Nb8ReN9 (space group Cm), middle pair by r²SCAN -> shortest distance between the two Re atoms 4.529 Å